{"formula": "In2GaAlN4", "sg": "I-4, no. 82", "case": "Cd atom occupying an In lattice site (site 1 of 2), x_Cd = 25%", "xc": "BLYP", "net spin moment of the cell [μB]": 1, "largest spin moment on one atom [μB]": 0.216}